First-principles data

Compound & Symmetry & Case & Theory & Calculated Eg^dir [eV] \\
\hline
VNbCu2O6 & R3 & uniaxial strain ε = -1.5% along [0001] & EV93 & 0.786 \\